Compound  Symmetry  Theory  Result
AgBiOSe  P4/nmm  r2SCAN with spin–orbit coupling  SOC-induced valence-band spin splitting 0.00 meV; α (VB spin splitting) 0.00 eV Å; conduction-band spin splitting 0.00 meV; spin-splitting parameter α of the conduction band 0.00 eV Å
Ag₂CuRhF₆  P2₁/c  r2SCAN with spin–orbit coupling  SOC-induced valence-band spin splitting 0.00 meV; α (VB spin splitting) 0.00 eV Å; conduction-band spin splitting 0.00 meV; spin-splitting parameter α of the conduction band 0.00 eV Å
Pb3O(BO3)F  Pbcm  r2SCAN with spin–orbit coupling  SOC-induced valence-band spin splitting 0.00 meV; α (VB spin splitting) 0.00 eV Å; conduction-band spin splitting 0.00 meV; spin-splitting parameter α of the conduction band 0.00 eV Å
Rb₄Ce₃S₈  R-3m  r2SCAN with spin–orbit coupling  SOC-induced valence-band spin splitting 0.00 meV; α (VB spin splitting) 0.00 eV Å; conduction-band spin splitting 0.00 meV; spin-splitting parameter α of the conduction band 0.00 eV Å
Li3Ag3ZnF8  R-3m  r2SCAN with spin–orbit coupling  SOC-induced valence-band spin splitting 0.00 meV; α (VB spin splitting) 0.00 eV Å; conduction-band spin splitting 0.00 meV; spin-splitting parameter α of the conduction band 0.00 eV Å
Tl4Nb2O7  P-3m1  r2SCAN with spin–orbit coupling  SOC-induced valence-band spin splitting 0.00 meV; α (VB spin splitting) 0.00 eV Å; conduction-band spin splitting 0.00 meV; spin-splitting parameter α of the conduction band 0.00 eV Å
RbTlH2Cl4  I422  r2SCAN with spin–orbit coupling  SOC-induced valence-band spin splitting 0.00 meV; α (VB spin splitting) 0.05 eV Å; conduction-band spin splitting 470 meV; spin-splitting parameter α of the conduction band 1.3 eV Å
scandium orthoaluminate perovskite  Pnma  r2SCAN with spin–orbit coupling  SOC-induced valence-band spin splitting 0.00 meV; α (VB spin splitting) 0.00 eV Å; conduction-band spin splitting 0.00 meV; spin-splitting parameter α of the conduction band 0.00 eV Å
Nb₂Te₃O₁₁  P2₁2₁2  r2SCAN with spin–orbit coupling  SOC-induced valence-band spin splitting 0.00 meV; conduction-band spin splitting 6 meV; spin-splitting parameter α of the conduction band 0.09 eV Å
CdPSe2S  C2/m  r2SCAN with spin–orbit coupling  SOC-induced valence-band spin splitting 0.00 meV; α (VB spin splitting) 0.00 eV Å; conduction-band spin splitting 0.00 meV; spin-splitting parameter α of the conduction band 0.00 eV Å
PtSi₃P₂  P1  r2SCAN with spin–orbit coupling  SOC-induced valence-band spin splitting 39 meV; conduction-band spin splitting 2 meV; spin-splitting parameter α of the conduction band 0.12 eV Å
CaBiO₃  P2₁/c  r2SCAN with spin–orbit coupling  SOC-induced valence-band spin splitting 0.00 meV; α (VB spin splitting) 0.00 eV Å; conduction-band spin splitting 0.00 meV; spin-splitting parameter α of the conduction band 0.00 eV Å
Rb2KCdH5  I4/mcm  r2SCAN with spin–orbit coupling  SOC-induced valence-band spin splitting 0.00 meV; α (VB spin splitting) 0.00 eV Å; conduction-band spin splitting 0.00 meV; spin-splitting parameter α of the conduction band 0.00 eV Å
C₃₄H₃₀N₄O₂  P-1  r2SCAN with spin–orbit coupling  SOC-induced valence-band spin splitting 0.00 meV; α (VB spin splitting) 0.00 eV Å; conduction-band spin splitting 0.00 meV; spin-splitting parameter α of the conduction band 0.00 eV Å
Cs2Bi2ZnSe5  Pnma  r2SCAN with spin–orbit coupling  SOC-induced valence-band spin splitting 0.00 meV; α (VB spin splitting) 0.00 eV Å; conduction-band spin splitting 0.00 meV; spin-splitting parameter α of the conduction band 0.00 eV Å
RaAlH₅  Pna2₁  r2SCAN with spin–orbit coupling  SOC-induced valence-band spin splitting 0.00 meV; conduction-band spin splitting 3 meV
CsK₂RhO₄  I-42m  r2SCAN with spin–orbit coupling  SOC-induced valence-band spin splitting 0.00 meV; conduction-band spin splitting 16 meV
Sr4Bi6Se13  P21/m  r2SCAN with spin–orbit coupling  SOC-induced valence-band spin splitting 0.00 meV; α (VB spin splitting) 0.00 eV Å; conduction-band spin splitting 0.00 meV; spin-splitting parameter α of the conduction band 0.00 eV Å
CsIrO₄  C2/c  r2SCAN with spin–orbit coupling  SOC-induced valence-band spin splitting 0.00 meV; α (VB spin splitting) 0.00 eV Å; conduction-band spin splitting 0.00 meV; spin-splitting parameter α of the conduction band 0.00 eV Å
alpha-calcium pentafluoroaluminate  C2/c  r2SCAN with spin–orbit coupling  SOC-induced valence-band spin splitting 0.00 meV; α (VB spin splitting) 0.00 eV Å; conduction-band spin splitting 0.00 meV; spin-splitting parameter α of the conduction band 0.00 eV Å
KBiMgBr₆  P312  r2SCAN with spin–orbit coupling  SOC-induced valence-band spin splitting 59 meV; conduction-band spin splitting 290 meV
iridium(IV) selenide  Pnma  r2SCAN with spin–orbit coupling  SOC-induced valence-band spin splitting 0.00 meV; α (VB spin splitting) 0.00 eV Å; conduction-band spin splitting 0.00 meV; spin-splitting parameter α of the conduction band 0.00 eV Å
Li₄RuH₆  R-3c  r2SCAN with spin–orbit coupling  SOC-induced valence-band spin splitting 0.00 meV; α (VB spin splitting) 0.00 eV Å; conduction-band spin splitting 0.00 meV; spin-splitting parameter α of the conduction band 0.00 eV Å
Rb₂Na₃ReO₆  C2/m  r2SCAN with spin–orbit coupling  SOC-induced valence-band spin splitting 0.00 meV; α (VB spin splitting) 0.00 eV Å; conduction-band spin splitting 0.00 meV; spin-splitting parameter α of the conduction band 0.00 eV Å